Calculated properties

K3HgI3 [R-3] was studied in r²SCAN+rVV10, where its mean atoms-in-molecules (AIM) basin volume for K equals 23.1 Å³, its mean atoms-in-molecules (AIM) basin volume for Hg equals 43.9 Å³ and its mean atoms-in-molecules (AIM) basin volume for I equals 58.7 Å³.

Within r2SCAN, Sc2ZnAl2 [P4/mbm] is found to have a mean atoms-in-molecules (AIM) basin volume for Sc of 13.0 Å³, a mean atoms-in-molecules (AIM) basin volume for Zn of 26.6 Å³ and a mean atoms-in-molecules (AIM) basin volume for Al of 21.2 Å³.

Within r2SCAN, RuMn$_{2}$ [P6$_{3}$/mmc] is found to have a mean atoms-in-molecules (AIM) basin volume for Mn of 10.8 Å³ and a mean atoms-in-molecules (AIM) basin volume for Ru of 16.9 Å³.

MgV4O10 [P-1] was studied in r²SCAN+U, where its mean atoms-in-molecules (AIM) basin volume for Mg equals 4.9 Å³, its mean atoms-in-molecules (AIM) basin volume for V equals 7.8 Å³ and its mean atoms-in-molecules (AIM) basin volume for O equals 16.4 Å³.

Within r2SCAN, Zn$_{2}$GdLaAs$_{2}$O$_{2}$ [P4mm] is found to have a mean atoms-in-molecules (AIM) basin volume for La of 19.5 Å³, a mean atoms-in-molecules (AIM) basin volume for Gd of 16.3 Å³, a mean atoms-in-molecules (AIM) basin volume for Zn of 14.1 Å³, a mean atoms-in-molecules (AIM) basin volume for As of 28.2 Å³ and a mean atoms-in-molecules (AIM) basin volume for O of 13.1 Å³.

Within r2SCAN, Mo$_{2}$Sm$_{2}$C$_{3}$ [C2/m] is found to have a mean atoms-in-molecules (AIM) basin volume for Sm of 18.0 Å³, a mean atoms-in-molecules (AIM) basin volume for Mo of 16.2 Å³ and a mean atoms-in-molecules (AIM) basin volume for C of 13.6 Å³.

Gd$_{2}$Cs$_{2}$Se$_{3}$S [P3m1] was studied in r²SCAN+rVV10, where its mean atoms-in-molecules (AIM) basin volume for Cs equals 36.6 Å³, its mean atoms-in-molecules (AIM) basin volume for Gd equals 17.6 Å³, its mean atoms-in-molecules (AIM) basin volume for Se equals 37.1 Å³ and its mean atoms-in-molecules (AIM) basin volume for S equals 33.6 Å³.

Within r²SCAN+rVV10, C13H14N6O6 [P-1] is found to have a mean atoms-in-molecules (AIM) basin volume for C of 7.5 Å³, a mean atoms-in-molecules (AIM) basin volume for H of 5.0 Å³, a mean atoms-in-molecules (AIM) basin volume for O of 17.4 Å³ and a mean atoms-in-molecules (AIM) basin volume for N of 12.1 Å³.

Within r2SCAN, Nb$_{4}$CuS$_{8}$ [P6$_{3}$/mmc] is found to have a mean atoms-in-molecules (AIM) basin volume for Cu of 11.0 Å³, a mean atoms-in-molecules (AIM) basin volume for Nb of 12.8 Å³ and a mean atoms-in-molecules (AIM) basin volume for S of 21.9 Å³.

In$_{3}$Pd$_{2}$ [P$\bar{3}$m1] was studied in r2SCAN, where its mean atoms-in-molecules (AIM) basin volume for Pd equals 19.9 Å³ and its mean atoms-in-molecules (AIM) basin volume for In equals 20.0 Å³.

SrLaPd4Sn2 [P-6m2] was studied in r2SCAN, where its mean atoms-in-molecules (AIM) basin volume for Sr equals 19.9 Å³, its mean atoms-in-molecules (AIM) basin volume for La equals 22.3 Å³, its mean atoms-in-molecules (AIM) basin volume for Pd equals 23.1 Å³ and its mean atoms-in-molecules (AIM) basin volume for Sn equals 25.1 Å³.

AlCu$_{8}$Si$_{2}$ [Immm] was studied in r2SCAN, where its mean atoms-in-molecules (AIM) basin volume for Cu equals 12.7 Å³, its mean atoms-in-molecules (AIM) basin volume for Al equals 7.2 Å³ and its mean atoms-in-molecules (AIM) basin volume for Si equals 13.2 Å³.

Fe$_{6}$MgGe$_{6}$ [P6/mmm] was studied in r2SCAN, where its mean atoms-in-molecules (AIM) basin volume for Mg equals 5.8 Å³, its mean atoms-in-molecules (AIM) basin volume for Fe equals 11.7 Å³ and its mean atoms-in-molecules (AIM) basin volume for Ge equals 17.3 Å³.

Within r²SCAN+U, AlCuAgF$_{6}$ [C2/c] is found to have a mean atoms-in-molecules (AIM) basin volume for Ag of 20.3 Å³, a mean atoms-in-molecules (AIM) basin volume for Cu of 9.1 Å³, a mean atoms-in-molecules (AIM) basin volume for Al of 3.0 Å³ and a mean atoms-in-molecules (AIM) basin volume for F of 14.1 Å³.

Pt$_{3}$Ni$_{7}$ [C2/m] was studied in r2SCAN, where its mean atoms-in-molecules (AIM) basin volume for Ni equals 10.3 Å³ and its mean atoms-in-molecules (AIM) basin volume for Pt equals 16.6 Å³.

C17H14AuClN2 [P-1] was studied in r²SCAN+rVV10, where its mean atoms-in-molecules (AIM) basin volume for N equals 11.1 Å³, its mean atoms-in-molecules (AIM) basin volume for H equals 6.4 Å³, its mean atoms-in-molecules (AIM) basin volume for Au equals 30.2 Å³, its mean atoms-in-molecules (AIM) basin volume for C equals 10.6 Å³ and its mean atoms-in-molecules (AIM) basin volume for Cl equals 32.9 Å³.